At the DFT (r2SCAN) level, rhombohedral CuTi3S6 (copper titanium sulfide) (space group No. 148) shows a volume-normalised absorption cross-section of a small spherical particle in water over 400–700 nm of 15 μm²/μm³ and a volume-normalised absorption cross-section of a small spherical particle in water over 700–1350 nm of 6.5 μm²/μm³. According to DFT (r2SCAN), LuWO4Cl (space group C2/m) has an electron effective mass at 6° from [10−1] of 1.2 m_0, an effective mass of electrons along the crystallographic b axis of 1.3 m_0 and an electron effective mass at 22° from the normal to the ab plane of 2.1 m_0. At the r²SCAN+rVV10 level, orthorhombic Ca11MgSb9 (calcium magnesium antimonide) (space group No. 45) shows an average volume per atom of 29.3 Å^3/atom. At the r²SCAN+rVV10 level, rhombohedral K3LiU3S8 (potassium lithium uranium sulfide) (space group No. 166) shows an average volume per atom of 27.0 Å^3/atom. At the r²SCAN+rVV10 level, BaCuPuSe4 (space group P21/m) shows a Cu–Se nearest-neighbor distance of 2.36 Å, a Pu–Se nearest-neighbor distance of 2.86 Å and a Ba–Se nearest-neighbor distance of 3.18 Å. According to r²SCAN+U shifted to the HSE06 gap, calcium ferrite (CaFe2O4) has a long-wavelength index of refraction of 2.20, a clamped-ion dielectric permittivity ε(∞) of 4.82, a real refractive index (589 nm) of 2.30, a double refraction at long wavelengths of 0.057, an optical anisotropy Δn (589 nm) of 0.065 and an Abbe number of 14. According to DFT (r2SCAN), tetragonal Y2MgZn2 intermetallic (space group No. 127) has a theoretical energy gap of 0.00 eV. According to r²SCAN+rVV10 shifted to the HSE06 gap, monoclinic Tl3Bi2InS6 (thallium bismuth indium sulfide) (space group No. 12) has a long-wavelength index of refraction of 3.34, a clamped-ion dielectric permittivity ε(∞) of 11.2, a real refractive index (589 nm) of 4.13, a double refraction at long wavelengths of 0.118, an optical anisotropy Δn (589 nm) of 0.287 and an absorption threshold for vertical transitions at α = 1 μm⁻¹ of 1.75 eV.